Computed values

With rev-vdW-DF2//r2SCAN+rVV10, we obtain for a neutral In atom on Al's site in bare AlAs(001)-c(4×4) (β structure) (A = 1.28 nm² per surface cell) (remark: r2SCAN+rVV10 missed its lab check) a segregation energy from the ninth atomic layer to the third atomic layer (negative if favourable) of -0.23 eV, a segregation energy from the ninth atomic layer to the fifth atomic layer (negative if favourable) of -0.04 eV and a segregation energy from the ninth atomic layer to the seventh atomic layer (negative if favourable) of -0.04 eV.